DFT results

Formula; Space group; Theory; Net moment [μB/atom]
Cr₆Se₂S₇; Cc, no. 9; r2SCAN+rVV10; 1.20
Bi₄As₂Se₃; P-3m1, no. 164; rev-vdW-DF2; 0.00